Q: What does DFT-r2SCAN give for the 14 O atoms (those within 4 Å of the defect) at an O vacancy holding one H (charge -1; as H on metal; the missing O was bonded to 1 In, 1 Ga and 1 Zn; nearest metals In at 1.9 Å, Ga at 2.0 Å, Zn at 2.4 Å, In at 2.5 Å and Ga at 3.0 Å) in amorphous In-Ga-Zn oxide (In:Ga:Zn = 3:2:1) (remark: not checked against measurements; a learned potential made the glass; it may ionize in a larger cell; metals trap two of the electrons, and in HSE06 such forms are almost never as stable as charge +1; includes a lasting rearrangement of the glass; without the cell's charged background, about 0.2 eV higher per unit of positive charge)?
A: The average initial-state O 1s core-level binding energy shift relative to the same atoms in the defect-free structure is 0.08 eV.

Q: What does DFT-r2SCAN give for the 11 O atoms (those within 4 Å of the defect) at an O vacancy (charge 0; the missing O was bonded to 3 Ga; nearest metals Ga at 1.4 Å, Ga at 1.6 Å, Ga at 2.3 Å, Ga at 3.1 Å and Ga at 3.6 Å) in amorphous-phase Ga2O3 (remark: not checked against measurements; a learned potential made the glass)?
A: The average initial-state O 1s core-level binding energy shift relative to the same atoms in the defect-free structure is 0.14 eV.

Q: What does DFT-r2SCAN give for the 12 non-hydroxyl O atoms (those within 4 Å of the defect) at interstitial H (charge +1; as a hydroxyl; nearest metals Zn at 2.4 Å, Zn at 2.5 Å, Zn at 2.6 Å, Zn at 2.8 Å and Zn at 2.8 Å) in a-GaZnO (Ga:Zn = 1:5) (remark: not checked against measurements; a learned potential made the glass; without the cell's charged background, about 0.2 eV higher per unit of positive charge)?
A: The average initial-state O 1s core-level binding energy shift relative to the same atoms in the defect-free structure is 0.10 eV.

Q: What does DFT-r2SCAN give for the 16 O atoms (those within 4 Å of the defect) at an O vacancy holding one H (charge -1; as H on metal; the missing O was bonded to 1 In and 3 Zn; nearest metals In at 1.5 Å, Zn at 1.8 Å, Zn at 1.9 Å, Zn at 2.2 Å and In at 3.3 Å) in a-InZnO (In:Zn = 1:3) (remark: not checked against measurements; a learned potential made the glass; it may ionize in a larger cell; metals trap two of the electrons, and in HSE06 such forms are almost never as stable as charge +1; without the cell's charged background, about 0.2 eV higher per unit of positive charge)?
A: The average initial-state O 1s core-level binding energy shift relative to the same atoms in the defect-free structure is -0.08 eV.

Q: What does DFT-r2SCAN give for the 12 O atoms (those within 4 Å of the defect) at an O vacancy (charge +2; the missing O was bonded to 3 Ga; nearest metals Ga at 2.2 Å, Ga at 2.5 Å, Ga at 2.6 Å, Ga at 2.8 Å and Ga at 3.1 Å) in a-InGaO (In:Ga = 2:1) (remark: not checked against measurements; a learned potential made the glass; the structure isn't a minimum in HSE06; without the cell's charged background, about 0.2 eV higher per unit of positive charge)?
A: The average initial-state O 1s core-level binding energy shift relative to the same atoms in the defect-free structure is 0.11 eV.

Q: What does PBEsol on r2SCAN geometries give for the model's 5 O atoms bonded to two Zr in the amorphous ZrO2 in a stack of Pt(111)/a-ZrO2/Pt(111) (remark: atoms' shifts narrowly missed their lab check; one small model of the interface; the shift's zero is unsure by a few tenths of an eV)?
A: The average initial-state O 1s binding energy minus the mean value in the amorphous ZrO2 layer 3–5.5 Å from the metal is -0.55 eV, the lowest initial-state O 1s chemical shift referenced to the mean peak position in amorphous ZrO2 between 3 and 5.5 Å from the metal is -0.86 eV and the highest initial-state O 1s chemical shift referenced to the mean peak position in amorphous ZrO2 between 3 and 5.5 Å from the metal is -0.33 eV.

Q: What does DFT-r2SCAN give for the 11 O atoms (those within 4 Å of the defect) at an O vacancy (charge +2; the missing O was bonded to 1 In and 2 Ga; nearest metals In at 2.4 Å, Ga at 2.4 Å, Zn at 2.7 Å, Zn at 2.8 Å and Zn at 3.0 Å) in amorphous In-Ga-Zn oxide (In:Ga:Zn = 1:2:1) (remark: not checked against measurements; a learned potential made the glass; without the cell's charged background, about 0.2 eV higher per unit of positive charge)?
A: The average initial-state O 1s core-level binding energy shift relative to the same atoms in the defect-free structure is 0.03 eV.

Q: What does DFT-r2SCAN give for the 14 O atoms (those within 4 Å of the defect) at an O vacancy (charge 0; the missing O was bonded to 3 In and 1 Zn; nearest metals Zn at 1.6 Å, In at 2.0 Å, In at 2.0 Å, In at 2.9 Å and In at 3.1 Å) in a-InZnO (In:Zn = 1:1) (remark: not checked against measurements; a learned potential made the glass)?
A: The average initial-state O 1s core-level binding energy shift relative to the same atoms in the defect-free structure is 0.05 eV.

Task: estimate the DFT-r2SCAN result for the 19 O atoms (those within 4 Å of the defect) at an O vacancy with one H 3.4 Å away (charge -1; as H on metal; the missing O was bonded to 3 In and 1 Zn; the metals nearest to the vacant site are Ga at 1.6 Å, In at 1.7 Å, In at 2.4 Å, Zn at 3.0 Å and In at 3.6 Å) in In-Ga-Zn oxide (amorphous, 2:1:1 metal atomic ratio) (remark: not checked against measurements; a learned potential made the glass; metals trap two of the electrons, and in HSE06 such forms are almost never as stable as charge +1; without the cell's charged background, about 0.2 eV higher per unit of positive charge).
Answer: average initial-state O 1s core-level binding energy shift relative to the same atoms in the defect-free structure -0.05 eV

Task: estimate the DFT-r2SCAN result for the 15 O atoms (those within 4 Å of the defect) at an O vacancy holding one H (charge +1; as H on metal; the missing O was bonded to 2 Ga and 1 Zn; nearest metals Ga at 1.7 Å, Zn at 2.1 Å, Ga at 2.8 Å, Zn at 2.9 Å and In at 3.4 Å) in In-Ga-Zn oxide (amorphous, 2:1:2 metal atomic ratio) (remark: not checked against measurements; a learned potential made the glass; includes a lasting rearrangement of the glass; without the cell's charged background, about 0.2 eV higher per unit of positive charge).
Answer: average initial-state O 1s core-level binding energy shift relative to the same atoms in the defect-free structure 0.21 eV

Q: What does DFT-r2SCAN give for the 12 non-hydroxyl O atoms (those within 4 Å of the defect) at interstitial H (charge -1; as a hydroxyl; nearest metals Ga at 2.4 Å, Zn at 2.4 Å, In at 2.7 Å, Ga at 3.0 Å and Ga at 3.0 Å) in amorphous In-Ga-Zn oxide (In:Ga:Zn = 1:3:2) (remark: not checked against measurements; a learned potential made the glass; metals trap two of the electrons, and in HSE06 such forms are almost never as stable as charge +1; without the cell's charged background, about 0.2 eV higher per unit of positive charge)?
A: The average initial-state O 1s core-level binding energy shift relative to the same atoms in the defect-free structure is -0.12 eV.

Q: What does DFT-r2SCAN give for the 13 non-hydroxyl O atoms (those within 4 Å of the defect) at interstitial H (charge +1; as a hydroxyl; nearest metals Ga at 2.4 Å, Ga at 2.5 Å, Ga at 2.6 Å, In at 2.8 Å and Ga at 2.8 Å) in a-InGaO (In:Ga = 1:5) (remark: not checked against measurements; a learned potential made the glass; without the cell's charged background, about 0.2 eV higher per unit of positive charge)?
A: The average initial-state O 1s core-level binding energy shift relative to the same atoms in the defect-free structure is 0.23 eV.

Q: What does DFT-r2SCAN give for the 16 non-hydroxyl O atoms (those within 4 Å of the defect) at two interstitial H from a split H2 (charge 0; as one H on metal and a hydroxyl; the metals nearest to either H are Zn at 1.6 Å, Ga at 2.4 Å, Zn at 2.5 Å, Ga at 2.6 Å and Zn at 2.7 Å) in a-InGaZnO4 (low density, 5.53 g/cc) (remark: not checked against measurements; a learned potential made the glass)?
A: The average initial-state O 1s core-level binding energy shift relative to the same atoms in the defect-free structure is -0.03 eV.

Task: estimate the DFT-r2SCAN result for the 78 O atoms in amorphous In-Zn oxide (In:Zn = 1:5) (defect-free, quenched sample 5) (remark: not checked against measurements; a learned potential made the glass).
Answer: O 1s XPS binding energy shift from the all-O average (initial-state approximation, mean of the 3 sites bonded to 2 In and 1 Zn) -0.28 eV, O 1s XPS binding energy shift from the all-O average (initial-state approximation, mean of the 12 sites bonded to 2 In and 2 Zn) -0.02 eV, O 1s XPS binding energy shift from the all-O average (initial-state approximation, mean of the 4 sites bonded to 2 In and 3 Zn) 0.33 eV, O 1s XPS binding energy shift from the all-O average (initial-state approximation, mean of the 3 sites bonded to 1 In and 2 Zn) -0.27 eV, O 1s XPS binding energy shift from the all-O average (initial-state approximation, mean of the 16 sites bonded to 1 In and 3 Zn) 0.05 eV and mean O 1s core-level binding-energy shift in the initial-state approximation for the 35 sites bonded to 4 Zn, with respect to the mean of all O sites -0.01 eV

Task: estimate the DFT-r2SCAN result for the 11 non-hydroxyl O atoms (those within 4 Å of the defect) at interstitial H (charge +1; as a hydroxyl; nearest metals In at 2.4 Å, Zn at 2.5 Å, In at 2.6 Å, In at 2.7 Å and In at 3.0 Å) in amorphous In-Ga-Zn oxide (In:Ga:Zn = 5:1:6) (remark: not checked against measurements; a learned potential made the glass; without the cell's charged background, about 0.2 eV higher per unit of positive charge).
Answer: average initial-state O 1s core-level binding energy shift relative to the same atoms in the defect-free structure 0.15 eV

Task: estimate the DFT-r2SCAN result for the 15 O atoms (those within 4 Å of the defect) at an O vacancy holding one H (charge -1; as H on metal; the missing O was bonded to 2 Ga and 1 Zn; nearest metals Ga at 1.2 Å, Ga at 1.7 Å, Zn at 2.7 Å, Ga at 3.5 Å and Zn at 3.6 Å) in a-GaZnO (Ga:Zn = 1:1) (remark: not checked against measurements; a learned potential made the glass; metals trap two of the electrons; without the cell's charged background, about 0.2 eV higher per unit of positive charge).
Answer: average initial-state O 1s core-level binding energy shift relative to the same atoms in the defect-free structure -0.08 eV

Q: What does DFT-r2SCAN give for the 102 O atoms in amorphous In-Ga-Zn oxide (In:Ga:Zn = 2:3:1) (defect-free, quenched sample 5) (remark: not checked against measurements; a learned potential made the glass)?
A: The O 1s XPS binding energy shift from the all-O average (initial-state approximation, mean of the 8 sites bonded to 2 Ga and 1 Zn) is 0.27 eV, the mean O 1s core-level binding-energy shift in the initial-state approximation for the 9 sites bonded to 3 Ga, with respect to the mean of all O sites is 0.26 eV, the O 1s XPS binding energy shift from the all-O average (initial-state approximation, mean of the 10 sites bonded to 2 In and 1 Ga) is -0.17 eV, the O 1s XPS binding energy shift from the all-O average (initial-state approximation, mean of the 5 sites bonded to 2 In and 2 Ga) is 0.10 eV, the average initial-state O 1s binding energy shift of the 6 atoms coordinated by 2 In, 1 Ga and 1 Zn relative to the overall O average is -0.10 eV and the mean O 1s core-level binding-energy shift in the initial-state approximation for the 3 sites bonded to 3 In, with respect to the mean of all O sites is -0.45 eV.

Q: What does DFT-r2SCAN give for the 15 O atoms (those within 4 Å of the defect) at an O vacancy with one H 2.2 Å away (charge -1; as H on metal; the missing O was bonded to 2 Ga and 1 Zn; the metals nearest to the vacant site are Ga at 1.6 Å, Ga at 1.7 Å, Zn at 2.4 Å, Ga at 3.0 Å and Ga at 3.1 Å) in a-GaZnO (Ga:Zn = 5:1) (remark: not checked against measurements; a learned potential made the glass; metals trap two of the electrons; without the cell's charged background, about 0.2 eV higher per unit of positive charge)?
A: The average initial-state O 1s core-level binding energy shift relative to the same atoms in the defect-free structure is -0.04 eV.

Q: What does DFT-r2SCAN give for the 84 O atoms in In-Ga-Zn oxide (amorphous, 1:3:6 metal atomic ratio) (sample 5, generated by quenching, no defect introduced) (remark: not checked against measurements; a learned potential made the glass)?
A: The O 1s XPS binding energy shift from the all-O average (initial-state approximation, mean of the 15 sites bonded to 2 Ga and 1 Zn) is 0.03 eV, the O 1s XPS binding energy shift from the all-O average (initial-state approximation, mean of the 3 sites bonded to 2 Ga and 2 Zn) is 0.70 eV, the O 1s XPS binding energy shift from the all-O average (initial-state approximation, mean of the 7 sites bonded to 1 Ga and 2 Zn) is -0.31 eV, the O 1s XPS binding energy shift from the all-O average (initial-state approximation, mean of the 14 sites bonded to 1 Ga and 3 Zn) is 0.23 eV, the O 1s XPS binding energy shift from the all-O average (initial-state approximation, mean of the 3 sites bonded to 2 In and 2 Zn) is -0.33 eV and the average initial-state O 1s binding energy shift of the 3 atoms coordinated by 1 In, 2 Ga and 1 Zn relative to the overall O average is 0.07 eV.

Task: estimate the DFT-r2SCAN result for the 11 non-hydroxyl O atoms (those within 4 Å of the defect) at interstitial H (charge +1; as a hydroxyl; nearest metals Zn at 2.3 Å, Ga at 2.4 Å, Ga at 2.9 Å, Zn at 3.0 Å and Ga at 3.1 Å) in a-GaZnO (Ga:Zn = 2:1) (remark: not checked against measurements; a learned potential made the glass; includes a lasting rearrangement of the glass; without the cell's charged background, about 0.2 eV higher per unit of positive charge).
Answer: average initial-state O 1s core-level binding energy shift relative to the same atoms in the defect-free structure 0.07 eV

Task: estimate the DFT-r2SCAN result for the 13 O atoms (those within 4 Å of the defect) at an O vacancy (charge +2; the missing O was bonded to 1 In, 1 Ga and 1 Zn; nearest metals Ga at 2.4 Å, Zn at 2.6 Å, In at 2.6 Å, Ga at 2.8 Å and Ga at 2.9 Å) in In-Ga-Zn oxide (amorphous, 1:4:1 metal atomic ratio) (remark: not checked against measurements; a learned potential made the glass; without the cell's charged background, about 0.2 eV higher per unit of positive charge).
Answer: average initial-state O 1s core-level binding energy shift relative to the same atoms in the defect-free structure 0.39 eV

Q: What does DFT-r2SCAN give for the 11 O atoms (those within 4 Å of the defect) at an O vacancy (charge 0; the missing O was bonded to 3 In and 2 Zn; nearest metals In at 1.5 Å, In at 2.3 Å, In at 2.4 Å, Zn at 2.4 Å and Zn at 2.5 Å) in amorphous In-Ga-Zn oxide (In:Ga:Zn = 4:1:1) (remark: not checked against measurements; a learned potential made the glass)?
A: The average initial-state O 1s core-level binding energy shift relative to the same atoms in the defect-free structure is 0.14 eV.

Q: What does DFT-r2SCAN give for the 13 O atoms (those within 4 Å of the defect) at interstitial H (charge -1; as H on metal; nearest metals Zn at 1.6 Å, In at 1.9 Å, Zn at 2.4 Å, Zn at 2.5 Å and Ga at 2.9 Å) in In-Ga-Zn oxide (amorphous, 2:1:3 metal atomic ratio) (remark: not checked against measurements; a learned potential made the glass; usually not the lowest form at this charge; without the cell's charged background, about 0.2 eV higher per unit of positive charge)?
A: The average initial-state O 1s core-level binding energy shift relative to the same atoms in the defect-free structure is -0.12 eV.

Q: What does DFT-r2SCAN give for the 9 non-hydroxyl O atoms (those within 4 Å of the defect) at interstitial H (charge +1; as a hydroxyl; nearest metals Ga at 2.4 Å, In at 2.6 Å, In at 2.7 Å, Zn at 2.8 Å and In at 3.0 Å) in In-Ga-Zn oxide (amorphous, 3:1:1 metal atomic ratio) (remark: not checked against measurements; a learned potential made the glass; without the cell's charged background, about 0.2 eV higher per unit of positive charge)?
A: The average initial-state O 1s core-level binding energy shift relative to the same atoms in the defect-free structure is 0.08 eV.